{"formula": "ScNbAs", "sg": "P4/nmm, no. 129", "xc": "DFT (PBEsol)", "density of states N(E) averaged over approximately EF ± 0.4 eV [states/eV per atom]": 0.633}
{"formula": "ScAs (scandium arsenide)", "case": "(001)-cut slab, about 14 Å thick, with Lu for the outermost Sc", "xc": "N12-SX", "calculated electronic band gap [eV]": 0.00}
{"formula": "LaRhSb₂", "sg": "C2/m, no. 12", "case": "neutral point defect Sbᵢ, 32-atom cell, from the pure elements", "xc": "TM", "remark": "doubtful: it includes the strain energy of another functional's geometry", "defect formation enthalpy ΔHf [eV]": 1.22}
{"formula": "Hf₂IrSi₂", "sg": "Immm, no. 71", "case": "(100) slab, 3.8 Å film", "xc": "HSE12+SOC", "remark": "doubtful: it includes the strain energy of another functional's geometry", "specific surface energy [J/m2]": 2.70}
{"formula": "Sc3P", "sg": "Pnma", "case": "Mg substituting for Sc (3-fold site), 1 in 24", "xc": "DFT (PBEsol)", "density of states N(E) averaged over approximately EF ± 0.4 eV [states/eV per atom]": 1.067}
{"formula": "CdHg2ZnS4", "sg": "P3m1", "case": "(11-20) surface, 10.1 Å film", "xc": "DFT (r2SCAN)", "E_vac − E_VBM [eV]": 5.97}
{"formula": "Ni₈InSn₂", "sg": "Immm, no. 71", "xc": "PET-OMat-S (machine-learned potential)", "compression modulus [GPa]": 145}
{"formula": "Ti₂Pd₃Te₈Se₂", "sg": "P3m1, no. 156", "case": "point defect Zr(Ti) (next to 3 Se and 3 Te), 1 in 6", "xc": "rVV10", "substitution energy [eV]": -0.77}